Calculated properties

tetragonal RaZnAm$_{2}$O$_{5}$ (I4/mcm) by r2SCAN meta-GGA → average electron effective mass 3.70 m_0
rhombohedral CsBe$_{2}$SbBr$_{8}$ (R-3) by r²SCAN+rVV10 → average electron effective mass 3.30 m_0